Simulation summary

adsorbed cyclo-C(CH₂CH₃)(O)CHCHCHCH on the (10-15) surface of ruthenium by RPBE//rev-vdW-DF2 (remark: the same calculation in rev-vdW-DF2 missed its lab check) -> formation energy (against CH4(g), H2O(g) and H2(g)) 7.94 eV